DFT results

According to HSE06 on r2SCAN geometries, an In atom (bonded to 4 O at 2.05 to 2.13 Å) in amorphous In-Ga mixed oxide with a molar In-to-Ga ratio of 1:1 (defect-free quenched configuration #5) (remark: such values missed their lab check, which had only other elements; a learned potential made the glass) has a quadrupole coupling constant C_Q of ¹¹⁵In of 238 MHz.
At the HSE06 hybrid DFT level, interstitial C near the interface of SiO2 on 4H-SiC(1-100) (1.1 Å into the amorphous SiO2 from interface 1, bonded to 1 C + 1 O at charge +2, bonded to 1 O at charge -2) (remark: one site in one model; its rebonding leaves an atom further out short of a bond) shows a net spin moment, q = +1 of 1 μB, a d(C–O), shortest bond of the C atom, q = +1 of 1.132 angstrom, an IAO atomic charge of C for the defect in charge state +1 of 0.56 e and a largest local magnetic moment by Hirshfeld analysis, on C, charge state +1 of 0.58 μB.
At the r2SCAN meta-GGA level, a Zn atom (bonded to 4 O; 3.93 Å from the defect) at interstitial H (charge -1; as H on metal; nearest metals Zn at 1.7 Å, Zn at 1.7 Å, Zn at 1.9 Å, Zn at 3.1 Å and Zn at 3.2 Å) in amorphous In-Zn mixed oxide with a molar In-to-Zn ratio of 1:5 (remark: not checked against measurements; a learned potential made the glass; usually not the lowest form at this charge; without the cell's charged background, about 0.2 eV higher per unit of positive charge; with the core hole its sign may differ) shows a Zn 1s binding energy shift in the initial-state approximation, relative to the Zn mean in the pristine film of 0.38 eV and an initial-state zinc 1s core-electron binding energy minus that of the same atom without the defect of 0.14 eV.
According to r2SCAN meta-GGA, AlN (aluminum nitride) in F-43m, No. 216 ((111)[-1-12] shear loading, all other σij = 0) (remark: past the first instability in r2SCAN) has a volumetric strain at a shear strain of 42% of -4.4 %.
At the ωB97M-V//ωB97X-D3(BJ) (ωB97X-V for some structures) level, the gas-phase abstraction by OH from the nickel complex Ni(tmeda)Cl2, yielding Ni(CH3N(CH2)CH2CH2N(CH3)CH3)Cl2 and H2O (tmeda: tetramethylethylenediamine) (remark: this method missed its lab check on activation energies; spin-contaminated) shows an activation enthalpy ΔH‡ at 298 K for the doublet pathway from isolated reactants of 35.3 kJ mol⁻¹.
According to PBEsol on rescaled r2SCAN geometries, B bound to the C vacancy in Mo2C (molybdenum carbide) in Pbcn, No. 60 (remark: not checked against measurements) has a log10 of the vacancy concentration per host atom required to trap 50% of the B at 100 °C of -23.2, a log10 of the vacancy concentration per host atom required to trap 50% of the B at 400 °C of -13.0 and a log10 of the vacancy concentration per host atom required to trap 50% of the B at 800 °C of -8.3.
At the harmonic transition-state theory on optB88-vdW//rev-vdW-DF2 level, the reaction Mo((CH3)3CN)2(N(CH3)2)2* → Mo(CH3C(CH2)(CH3)N)((CH3)3CN)(N(CH3)2)2* + H* on Mo(321) precovered with 3.0 N(CH3)2 per nm² (supercell area of 1.67 nm²) (remark: the same calculation in rev-vdW-DF2 missed its lab check on clean surfaces' barriers; any barrier to entering the layer is left out; may be too fast, as any rise to the separated fragments isn't counted) shows a log10 of the reactive uptake coefficient at 300 °C, excluding site blocking by the layer of -11.4.
At the r2SCAN meta-GGA level, a Zn atom (neighbours O at 1.95 and 2.00 Å; H at 1.64 Å; nearest metal Ga at 3.08 Å; 1.64 Å from the defect) at an O vacancy holding one H (charge 0; as H on metal; the missing O was bonded to 4 Zn; nearest metals Zn at 1.9 Å, Zn at 2.0 Å, Zn at 2.1 Å, Zn at 2.4 Å and Zn at 3.6 Å) in amorphous Ga-Zn mixed oxide with a molar Ga-to-Zn ratio of 1:5 (remark: not checked against measurements; a learned potential made the glass; the isotropic part lacks core polarization; this form is never the stable one in HSE06) shows an isotropic HFCC of ⁶⁷Zn of -13.3 MHz, a principal value of A(⁶⁷Zn) with the smallest magnitude of -9.8 MHz, a ⁶⁷Zn hyperfine coupling Ayy (intermediate-magnitude principal value) of -14.2 MHz and a ⁶⁷Zn hyperfine principal value (largest in magnitude) of -15.9 MHz.
At the HSE06 hybrid DFT level, iodine on the antimony site in Al2SbAs in P-4m2, No. 115 (alloy with an ordered atomic arrangement) (remark: a further charge may be stable) shows a maximum stable charge state of 2 e and a lowest stable charge state q of 0.00 e.
At the DD-PBE0 on HSE06 geometries level, a complex of nitrogen on the oxygen site and scandium on the zirconium site in monoclinic ZrO2 in P2_1/c, No. 14 (charge -1, spin 1/2, on the O site with 4 Zr at a mean 2.21 Å, about C1 symmetry, nucleus: Zr with 6 O at 2.09 to 2.25 Å and 1 N at 2.21 Å, 2.21 Å from the atom with the most spin) (remark: this charge is never the stable one; the isotropic part lacks core polarization) shows a ⁹¹Zr anisotropic hyperfine coupling constant b (A∥ = a + 2b) of 0.67 MHz.
According to B3LYP-D4/C-PCM, the second transition structure along the aqueous reaction pathway for water-induced Si–O scission in SiO2 modeled as a Si(OH)F2-OSiH3 cluster (no further explicit waters, etchant at 1 mol/L, associative path; at this point: Si-O breaks and H transfer) has a Si(central)–O(leaving) bond length of 1.868 angstrom and a magnitude of the imaginary wavenumber of 1373 cm^-1.
At the DFT (PBEsol) level, atomic hydrogen adsorbed on the (110) surface of intermetallic RuAl in Pm-3m, No. 221 (unreconstructed stepped (5 4 -1) slab, [1-11]-oriented steps, terraces 10.9 Å wide, one H adatom every 10.3 Å along the step, bound to 1 terrace Ru and 1 step-edge Ru) (remark: not checked against measurements; on a coarse k-mesh; may be a saddle) shows an energy relative to the most stable step site of 0.12 eV.
According to HSE06 hybrid DFT, manganese on the zinc site in wurtzite ZnO in P6_3mc, No. 186 (q = +1, 4 unpaired spins) (remark: from a small supercell, whose images affect the defect strongly) has an on-site force constant of Mn along the softest direction of 10.1 eV/Å², a middle eigenvalue of the on-site force-constant matrix of Mn of 16.4 eV/Å² and an on-site IFC of Mn (stiffest axis) of 17.7 eV/Å².
According to HSE06 at r2SCAN's lattice, a complex of an aluminum vacancy defect and interstitial hydrogen in cubic AlAs (charge 0, C3v symmetry, local vibrational mode: the 2nd highest of 2, a bend or wag of H across its bond to As, 2-fold degenerate) (remark: the ground state's spin is unsure) has a harmonic wavenumber for a supercell of 64 lattice sites with single-k-point sampling of 550 cm^-1.
At the r2SCAN meta-GGA level, the In vacancy at the In core of the Lomer edge dislocation in InP in F-43m (Burgers vector 1/2⟨110⟩, line along ⟨110⟩, glide plane (001), core structure: 5/7 ring, one defect per 16.7 Å of line) (remark: the crystal between the cell's cores is strongly sheared; a neighbour fills the vacancy at the core or in the bulk) shows a separation between the most favourable binding site and the centre of the dislocation core in charge state +1 of 6.3 angstrom.
According to r2SCAN meta-GGA, a Ga atom (bonded to 4 O; 3.93 Å from the defect) at an O vacancy holding one H (charge +1; as H on metal; the missing O was bonded to 2 Ga and 2 Zn; nearest metals Zn at 1.9 Å, Ga at 1.9 Å, Zn at 2.4 Å, Ga at 2.4 Å and Zn at 3.4 Å) in amorphous Ga-Zn oxide (Ga:Zn = 2:1) (remark: such values missed their lab check; a learned potential made the glass; the sign means little, as η is near 1) has a ⁷¹Ga C_Q of 13.5 MHz and an EFG asymmetry parameter η of 0.92.
At the r2SCAN meta-GGA level, an O atom (bonded to 2 Ga and 1 Zn; 3.98 Å from the defect) at interstitial H (charge +1; as a hydroxyl; nearest metals Ga at 2.4 Å, Ga at 2.5 Å, Zn at 2.8 Å, Zn at 2.8 Å and Ga at 3.0 Å) in amorphous Ga-Zn mixed oxide with a molar Ga-to-Zn ratio of 1:1 (remark: not checked against measurements; a learned potential made the glass; without the cell's charged background, about 0.2 eV higher per unit of positive charge; with the core hole its sign may differ) shows an O 1s binding energy shift in the initial-state approximation, relative to the O mean in the pristine film of 0.08 eV and an initial-state oxygen 1s core-electron binding energy minus that of the same atom without the defect of 0.05 eV.
According to DFT (PBEsol), randomly placed Nb atoms on Al sites in NiAl in Pm-3m (6.1 per 100 lattice sites, or 12% of the Al sites, begun with parallel moments) has a root mean square deviation (RMSD) of atomic positions from the lattice sites of 0.07 angstrom and a largest principal strain against the perfect crystal at equal volume, in any cell, uncertain by up to 2 points of 1.3 %.
According to HSE06-D3(BJ)//r2SCAN+rVV10, the etch step (*O)3SiCl + HCl(g) + H2O(g) → (*O)2SiCl2 + *OH + H2O(g) (HCl breaking the Si-O back bond, with H2O as the proton's relay) on (101) surface of α-cristobalite SiO2 with 4.9 chlorine atoms per square nanometer (cell area 1.63 nm²) (remark: r2SCAN+rVV10 missed its lab check on barriers; a better way to the gas may need less) has an overall reaction barrier, taken as the greatest climb from any state to a later one on the energy profile including desorption of 1.86 eV.
According to RPBE on r2SCAN+rVV10 geometries, a short-circuited metal-insulator-metal stack (metal: Pt(111), insulator: wurtzite Al0.67Sc0.33N(0001)) (8 cation planes thick, ordered alloy with zigzag chains of the rarer cation, fcc Pt strained to fit the film, abrupt single-domain model, with Al in place of the metal of the electrode's first plane at its top interface, at the top electrode) (remark: the same calculation in r2SCAN+rVV10 missed its lab check; an electrode reconstructed; includes any change in the interface's bonding) has a switching-induced shift of the electron injection barrier (P away from minus toward the electrode) of 0.70 eV.
At the DD-r2SCAN level, a complex of carbon on the silicon site and titanium on the silicon site in beta-Si3N4 in P6_3/m, No. 176 (energetically preferred configuration in each charge state) (remark: its two charges lie on unlike sites or axes; not checked against measurements) shows a (0/−) thermodynamic transition level above the valence band edge of 3.79 eV, a pressure derivative of the (0/-1) level position above the valence-band maximum of 45 meV/GPa and a pressure coefficient of the depth of the (0/-1) charge transition level below the conduction band edge of -31 meV/GPa.
According to DFT (PBEsol), Ti diffusion along the coincidence interface of Mo(110) with Si-terminated 3C-SiC(111) (lattices matched 6:5 by surface cells, in-plane rotation 19.5°, SiC lattice strained to fit by 2.3% and 0.2%) (remark: the same calculation in r2SCAN missed its lab check; an idealized interface; may depend on the cell's width) has an Em(Ti_i) along [-111], interstitial or interstitialcy of 1.05 eV and an Em(Ti_i) along [1-12], interstitial or interstitialcy of 1.05 eV.
At the HISS level, Mg on Hf's site near the interface of amorphous HfO2 on amorphous SiO2 (0.2 Å into the amorphous SiO2 from interface 2, at a site bonded to 7 O, Fermi level at the VBM of amorphous HfO2, against hcp Mg and hcp Hf) (remark: one site in one model; not converged with the cell's size; a hybrid's energy for a metal is a doubtful reference; not checked against measurements) shows an E_f (q = -2) of 10.11 eV.
At the HSE06 hybrid DFT level, an interstitial N2 molecule in amorphous In-Ga-Zn oxide (In:Ga:Zn = 4:2:3) (sites beside voids, averaged) (remark: a learned potential made the glass; not checked against measurements; a lower hop is often missed; one hop doesn't show how mobile it is) shows an E_mig of the lowest-barrier single jump of N2 at q = 0 of 1.92 eV.
At the BEEF-vdW on rev-vdW-DF2 geometries level, an ordered monolayer of the thiol C12H10S (R-SH → RS* + ½ H2, R = biphenyl-4-yl) on bare Ta(110) (5.21 molecules per nm², 2 per cell) (remark: not checked against measurements) shows an average reaction energy per adsorbate (uncoated surface and gas as reference, negative = favourable) of -2.35 eV and a work function of the surface without the monolayer of 5.01 eV.
According to harmonic transition-state theory on rev-vdW-DF2, the reaction Ni(dmap)2* + H* → Ni(dmap)* + Hdmap* on Ni/Si-terminated NiSi(010) (axes b < a < c) (Hdmap: 1-dimethylamino-2-propanol, dmap: 1-dimethylamino-2-propoxide) (remark: this method missed its lab check on barriers; the surface itself rearranges; the path's real top is probably higher; only an estimate, as no saddle converged) has a log10 of the forward reaction rate per site in s⁻¹ at unit coverages and 200 °C of 4.8, a log10 of the forward reaction rate per site in s⁻¹ at unit coverages and 300 °C of 6.0, a log10 of the forward reaction rate per site in s⁻¹ at unit coverages and 400 °C of 6.9 and a log10 of the reverse rate coefficient in s⁻¹ per surface site at 300 °C, for unit coverages of the reacting species of 0.0.
At the DD-r2SCAN level, a complex of hafnium on the lanthanum site and silicon on the lanthanum site in hexagonal La2O3 in P-3m1, No. 164 (energetically preferred configuration in each charge state) (remark: not checked against measurements) shows a lowest principal value of the elastic dipole tensor for q = +2, EF = E_VBM (positive = expansive) of -23.7 eV, a P2 (principal elastic dipole components ordered P1 ≤ P2 ≤ P3, positive = expansive), q = +2, EF = E_VBM of -19.1 eV and a largest elastic dipole eigenvalue at charge +2, Fermi energy at the valence-band maximum (positive if the lattice expands) of 2.6 eV.
According to harmonic transition-state theory on rev-vdW-DF2, Al(CH3)3(ads) → Al(CH3)2(ads) + CH3(ads) on Al3Ta(110) (Al termination, F precoverage 15.1 nm⁻²) (supercell area of 1.4 nm²) (remark: this method missed its lab check on clean surfaces' barriers; the layer has a lower arrangement that the search missed; the surface itself rearranges; counts from the reactant's rearranged layer; the top may be too high, as its layer is in a higher form than the reactant's; the search may have missed a lower arrangement of the layer; may include a further rebuilding of the surface; the path may rise further; any barrier to entering the layer is left out; only an estimate, as no saddle converged; may be too fast, as any rise to the separated fragments isn't counted) has a log10 of the reactive uptake coefficient at 300 °C, excluding site blocking by the layer of -1.2.
At the DD-PBE0 on HSE06 geometries level, zinc on the tin site in rutile SnO2 in P4_2/mnm, No. 136 (charge +1, spin 3/2, about Cs symmetry, nucleus: O with 2 Sn at 2.18 to 2.19 Å and 1 Zn at 2.28 Å, 2.88 Å from the atom with the most spin) (remark: a lower, rearranged state exists) shows an isotropic ¹⁷O HFCC of -16.4 MHz, an anisotropic ¹⁷O hyperfine coupling constant b (A∥ = a + 2b) of -44.0 MHz, an e²qQ/h for ¹⁷O of -13.7 MHz and a Voronoi atomic spin population ρ of 0.928 electrons.
At the DD-RSH-CAM level, cadmium on the hafnium site in 1T-HfS2 (remark: not converged with the cell's size; a charge may not be stable) shows a zero-phonon line (ZPL) for electron capture at q = -1 of 1.45 eV, a Franck–Condon relaxation energy on electron trapping by the -1 charge state of 0.28 eV, an average phonon energy for electron capture in charge state -1 of 25 meV, a lower bound on the electron–phonon coupling strength (Huang–Rhys S) for electron capture at defect charge -1 of 11.1, a classical activation energy for non-radiative electron capture by a centre of charge -1 of 1.21 eV and an emission peak energy for radiative electron capture in charge state -1 of 1.17 eV.
According to PBEsol on r2SCAN+rVV10 geometries, a shorted capacitor of polar (Pca21) ZrO2 (111) between Ru(0001) electrodes (6 cation planes thick, hcp Ru strained to fit the film, abrupt single-domain model, polarization counted from cubic fluorite, with 1/2 O removed and 1/2 F added for each outermost cation at its top interface) (remark: not checked against measurements; such voltages were far off in lab checks, mostly with the wrong sign) has a Vbi at D = 0 (top electron barrier minus bottom) of -0.13 V.
According to optB88-vdW//rev-vdW-DF2, the reaction Ru(PhEt)(chd)* → Ru(PhEt)* + chd* on Ru(0001) precovered with 7.5 O per nm² (1.59 nm² cell, PhEt: ethylbenzene, chd: 1,3-cyclohexadiene) (remark: the same calculation in rev-vdW-DF2 missed its lab check on clean surfaces' barriers; the path may rise further; any barrier to entering the layer is left out; only an estimate, as no saddle converged) has an apparent activation barrier, referenced to the gas-phase reactant of -0.42 eV.